DFT results

wurtzite gallium nitride, (Zn_Ga + Si_Ga) complex, charge 0, C1 symmetry, local vibrational mode: the 6th highest of 8, in a phonon gap by r2SCAN -> vibration angle of the defect's Si atom with respect to the c-axis 76 °
rhombohedral LaAlO3 (R-3c), Hf on Al's site next to interstitial H, charge +1, C1 symmetry, local vibrational mode: the 4th highest of 4 by r2SCAN (remark: may depend on the cell's size and k-points) -> vibration angle of the defect's H atom with respect to the c-axis 86 °